amorphous In-Ga-Zn oxide (In:Ga:Zn = 4:2:3), In atom (bonded to 5 O; to 6 O without the defect; 2.06 Å from the defect) at an O vacancy (charge 0; the missing O was bonded to 2 In and 2 Zn; nearest metals In at 2.1 Å, Zn at 2.1 Å, Zn at 2.6 Å, In at 3.2 Å and In at 3.5 Å)
functional: DFT-r2SCAN
remark: not checked against measurements; a learned potential made the glass; it may ionize in a larger cell; includes a lasting rearrangement of the glass; with the core hole its sign may differ
initial-state chemical shift of the In 1s binding energy from its mean in the defect-free film: 0.26 eV
In 1s BE shift (initial state only, same atom, defective minus pristine): 0.16 eV

low-density non-crystalline InGaZnO$_{4}$ (mass density 5.53 g/cm³), In atom (bonded to 4 O and 1 H; to 5 O without the defect; 1.92 Å from the defect) at an O vacancy holding one H (charge -1; as H on metal; the missing O was bonded to 3 In and 1 Ga; nearest metals Zn at 1.4 Å, In at 1.8 Å, In at 2.3 Å, Ga at 3.0 Å and Ga at 3.5 Å)
functional: DFT-r2SCAN
remark: not checked against measurements; a learned potential made the glass; metals trap two of the electrons, and in HSE06 such forms are almost never as stable as charge +1; includes a lasting rearrangement of the glass; without the cell's charged background, about 0.2 eV higher per unit of positive charge; with the core hole its sign may differ
initial-state chemical shift of the In 1s binding energy from its mean in the defect-free film: 0.30 eV
In 1s BE shift (initial state only, same atom, defective minus pristine): 0.55 eV

a-InGaZnO (In:Ga:Zn = 5:1:3), In atom (bonded to 6 O; 2.73 Å from the defect) at an O vacancy holding two H (charge +2; as one H on metal and a hydroxyl; the missing O was bonded to 3 In and 1 Zn; nearest metals In at 2.0 Å, In at 2.5 Å, In at 2.6 Å, Zn at 2.6 Å and In at 3.6 Å)
functional: DFT-r2SCAN
remark: not checked against measurements; a learned potential made the glass; without the cell's charged background, about 0.2 eV higher per unit of positive charge; with the core hole its sign may differ
initial-state chemical shift of the In 1s binding energy from its mean in the defect-free film: 0.09 eV
In 1s BE shift (initial state only, same atom, defective minus pristine): 0.30 eV

amorphous In-Ga-Zn oxide (In:Ga:Zn = 3:2:1), In atom (neighbours O at 2.01, 2.14, 2.20 and 2.22 Å; H at 1.85 Å; nearest metal Ga at 2.86 Å; 1.85 Å from the defect) at an O vacancy holding one H (charge +1; as H on metal; the missing O was bonded to 3 In and 1 Ga; nearest metals In at 1.9 Å, In at 2.2 Å, In at 2.6 Å, Ga at 2.7 Å and In at 3.8 Å)
functional: DFT-r2SCAN
remark: not checked against measurements; a learned potential made the glass; without the cell's charged background, about 0.2 eV higher per unit of positive charge; with the core hole its sign may differ
initial-state chemical shift of the In 1s binding energy from its mean in the defect-free film: 0.26 eV
In 1s BE shift (initial state only, same atom, defective minus pristine): 0.23 eV

a-InGaZnO (In:Ga:Zn = 2:1:1), In atom (bonded to 4 O and 1 H; to 5 O without the defect; 2.41 Å from the defect) at an O vacancy holding one H (charge +1; as H on metal; the missing O was bonded to 3 In and 1 Zn; nearest metals Zn at 1.9 Å, In at 2.1 Å, In at 2.5 Å, In at 2.6 Å and Zn at 3.5 Å)
functional: DFT-r2SCAN
remark: not checked against measurements; a learned potential made the glass; without the cell's charged background, about 0.2 eV higher per unit of positive charge; with the core hole its sign may differ
initial-state chemical shift of the In 1s binding energy from its mean in the defect-free film: 0.55 eV
In 1s BE shift (initial state only, same atom, defective minus pristine): 0.45 eV

a-InGaZnO (In:Ga:Zn = 3:1:1), In atom (neighbours O at 2.06, 2.08, 2.12, 2.12 and 2.62 Å; nearest metal Zn at 3.00 Å; 2.59 Å from the defect) at an O vacancy (charge +2; the missing O was bonded to 2 In and 1 Zn; nearest metals In at 2.6 Å, In at 2.6 Å, Zn at 2.9 Å, Ga at 3.1 Å and In at 3.5 Å)
functional: DFT-r2SCAN
remark: not checked against measurements; a learned potential made the glass; includes a lasting rearrangement of the glass; without the cell's charged background, about 0.2 eV higher per unit of positive charge; with the core hole its sign may differ
initial-state chemical shift of the In 1s binding energy from its mean in the defect-free film: 0.17 eV
In 1s BE shift (initial state only, same atom, defective minus pristine): 0.39 eV

In$_{2}$O$_{3}$ in the amorphous state, In atom (with a share of the trapped electrons; neighbours O at 2.10, 2.12, 2.18 and 2.30 Å; nearest metal In at 2.87 Å; 5.38 Å from the defect) at interstitial H (charge -1; as a hydroxyl; nearest metals In at 2.6 Å, In at 2.7 Å, In at 3.0 Å, In at 3.1 Å and In at 3.2 Å)
functional: DFT-r2SCAN
remark: not checked against measurements; a learned potential made the glass; it may ionize in a larger cell; metals trap two of the electrons, and in HSE06 such forms are almost never as stable as charge +1; includes a lasting rearrangement of the glass; without the cell's charged background, about 0.2 eV higher per unit of positive charge; with the core hole its sign may differ
initial-state chemical shift of the In 1s binding energy from its mean in the defect-free film: 0.30 eV
In 1s BE shift (initial state only, same atom, defective minus pristine): -0.09 eV

a-InGaZnO (In:Ga:Zn = 3:1:2), In atom (bonded to 5 O; 2.67 Å from the defect) at interstitial H (charge +1; as a hydroxyl; nearest metals In at 2.6 Å, In at 2.7 Å, In at 2.8 Å, Ga at 2.8 Å and In at 2.9 Å)
functional: DFT-r2SCAN
remark: not checked against measurements; a learned potential made the glass; without the cell's charged background, about 0.2 eV higher per unit of positive charge; with the core hole its sign may differ
initial-state chemical shift of the In 1s binding energy from its mean in the defect-free film: 0.25 eV
In 1s BE shift (initial state only, same atom, defective minus pristine): 0.25 eV

non-crystalline In-Ga oxide of metal composition In:Ga = 1:1, In atom (bonded to 5 O; 3.75 Å from the defect) at an O vacancy holding one H (charge +1; as H on metal; the missing O was bonded to 4 In; nearest metals In at 2.2 Å, In at 2.3 Å, In at 2.4 Å, In at 2.5 Å and In at 3.7 Å)
functional: DFT-r2SCAN
remark: not checked against measurements; a learned potential made the glass; without the cell's charged background, about 0.2 eV higher per unit of positive charge; with the core hole its sign may differ
initial-state chemical shift of the In 1s binding energy from its mean in the defect-free film: 0.07 eV
In 1s BE shift (initial state only, same atom, defective minus pristine): 0.22 eV

a-InGaZnO (In:Ga:Zn = 1:1:2), In atom (bonded to 6 O; 3.74 Å from the defect) at an O vacancy holding two H (charge 0; as two H on metals; the missing O was bonded to 1 In and 3 Zn; nearest metals Zn at 1.8 Å, In at 2.1 Å, Zn at 2.1 Å, Zn at 2.6 Å and Zn at 3.5 Å)
functional: DFT-r2SCAN
remark: not checked against measurements; a learned potential made the glass; with the core hole its sign may differ
initial-state chemical shift of the In 1s binding energy from its mean in the defect-free film: 0.11 eV
In 1s BE shift (initial state only, same atom, defective minus pristine): 0.08 eV

amorphous In-Ga oxide (In:Ga = 3:1), In atom (bonded to 5 O and 1 H; to 6 O without the defect; 2.44 Å from the defect) at an O vacancy holding one H (charge +1; as H on metal; the missing O was bonded to 4 In; nearest metals In at 2.0 Å, In at 2.4 Å, In at 2.5 Å, In at 2.6 Å and In at 3.2 Å)
functional: DFT-r2SCAN
remark: not checked against measurements; a learned potential made the glass; without the cell's charged background, about 0.2 eV higher per unit of positive charge; with the core hole its sign may differ
initial-state chemical shift of the In 1s binding energy from its mean in the defect-free film: 0.09 eV
In 1s BE shift (initial state only, same atom, defective minus pristine): 0.30 eV

amorphous In-Ga-Zn oxide (In:Ga:Zn = 10:1:1), In atom (bonded to 6 O; to 5 O without the defect; 3.63 Å from the defect) at an O vacancy holding one H (charge -1; as H on metal; the missing O was bonded to 3 In; nearest metals In at 2.1 Å, In at 2.2 Å, In at 2.4 Å, Ga at 2.9 Å and In at 3.5 Å)
functional: DFT-r2SCAN
remark: not checked against measurements; a learned potential made the glass; it may ionize in a larger cell; metals trap two of the electrons, and in HSE06 such forms are almost never as stable as charge +1; includes a lasting rearrangement of the glass; without the cell's charged background, about 0.2 eV higher per unit of positive charge; with the core hole its sign may differ
initial-state chemical shift of the In 1s binding energy from its mean in the defect-free film: -0.34 eV
In 1s BE shift (initial state only, same atom, defective minus pristine): -0.20 eV

amorphous In-Ga-Zn oxide (In:Ga:Zn = 2:2:1), In atom (bonded to 6 O; 2.81 Å from the defect) at interstitial H (charge +1; as a hydroxyl; nearest metals Ga at 2.5 Å, Zn at 2.6 Å, In at 2.8 Å, In at 2.8 Å and In at 3.0 Å)
functional: DFT-r2SCAN
remark: not checked against measurements; a learned potential made the glass; without the cell's charged background, about 0.2 eV higher per unit of positive charge; with the core hole its sign may differ
initial-state chemical shift of the In 1s binding energy from its mean in the defect-free film: 0.28 eV
In 1s BE shift (initial state only, same atom, defective minus pristine): 0.35 eV

a-InGaZnO (In:Ga:Zn = 4:1:1), In atom (bonded to 6 O; 3.42 Å from the defect) at an O vacancy (charge +2; the missing O was bonded to 2 In and 2 Zn; nearest metals In at 2.0 Å, Zn at 2.4 Å, In at 2.7 Å, Zn at 2.8 Å and In at 3.4 Å)
functional: DFT-r2SCAN
remark: not checked against measurements; a learned potential made the glass; includes a lasting rearrangement of the glass; without the cell's charged background, about 0.2 eV higher per unit of positive charge; with the core hole its sign may differ
initial-state chemical shift of the In 1s binding energy from its mean in the defect-free film: 0.03 eV
In 1s BE shift (initial state only, same atom, defective minus pristine): -0.11 eV

non-crystalline In-Zn oxide of metal composition In:Zn = 5:1, In atom (bonded to 4 O; to 5 O without the defect; 3.55 Å from the defect) at interstitial H (charge -1; as a hydroxyl; nearest metals Zn at 2.4 Å, Zn at 2.5 Å, In at 2.7 Å, In at 2.7 Å and In at 3.5 Å)
functional: DFT-r2SCAN
remark: not checked against measurements; a learned potential made the glass; it may ionize in a larger cell; metals trap two of the electrons, and in HSE06 such forms are almost never as stable as charge +1; includes a lasting rearrangement of the glass; without the cell's charged background, about 0.2 eV higher per unit of positive charge; with the core hole its sign may differ
initial-state chemical shift of the In 1s binding energy from its mean in the defect-free film: -0.20 eV
In 1s BE shift (initial state only, same atom, defective minus pristine): 0.32 eV

a-InGaZnO (In:Ga:Zn = 1:2:1), In atom (bonded to 5 O; to 6 O without the defect; 3.88 Å from the defect) at an O vacancy holding one H (charge +1; as H on metal; the missing O was bonded to 3 Ga; nearest metals Ga at 1.7 Å, Ga at 2.7 Å, Zn at 3.2 Å, Ga at 3.3 Å and Zn at 3.5 Å)
functional: DFT-r2SCAN
remark: not checked against measurements; a learned potential made the glass; without the cell's charged background, about 0.2 eV higher per unit of positive charge; with the core hole its sign may differ
initial-state chemical shift of the In 1s binding energy from its mean in the defect-free film: 0.08 eV
In 1s BE shift (initial state only, same atom, defective minus pristine): 0.16 eV